Computed values

We ran DFT-PBE on NiMoZr4 (No. 216) and found that its magnetic moment is 0.00 μB per atom. We ran DFT-r2SCAN on VSnS4 (Cmmm) and found that its magnetic moment is 0.18 μB per atom. When FeCo (No. 227) is calculated with DFT-PBE (remark: doubtful), the magnetic moment is 1.80 μB per atom. In experiments on FeCo (CsCl type (B2), Pm-3m), the saturation moment per atom is 2.35 μB (atomically ordered). We ran DFT-PBEsol on a nanosheet of VZrHfSe6 (biaxial in-plane strain ε = +1%) and found that its magnetic moment is 0.22 μB per atom. We ran DFT (LDA) on Cr2CuS4 (No. 12) (remark: not the ground state) and found that its magnetic moment is 0.30 μB per atom. Experiment gives Cr2CuS4 (spinel, Fd-3m) a saturation moment per atom of 0.71 μB. We ran rev-vdW-DF2 on MnBiSe3 (No. 12) (in the unit cell of BiMnS3) and found that its magnetic moment is 0.00 μB per atom. When PtMn3 (No. 221) is calculated with DFT (LDA) (remark: not the ground state), the magnetic moment is 0.43 μB per atom. We ran DFT-PBEsol on NdOCl (No. 67) and found that its magnetic moment is 0.00 μB per atom. We ran TPSS on Al5NiCo4 (No. 83) and found that its magnetic moment is 0.15 μB per atom. We ran DFT-PBE on TiWCo4 (F-43m) (+0.75% biaxial strain in the (111) plane) and found that its magnetic moment is 0.28 μB per atom. When CuPtCo (No. 156) (+1.6% biaxial (0001) strain at constant perpendicular cell length) is calculated with DFT-PBEsol, the magnetic moment is 0.66 μB per atom. We ran PBE+U on Al6AgEu2Si4 (No. 166) and found that its magnetic moment is 0.00 μB per atom.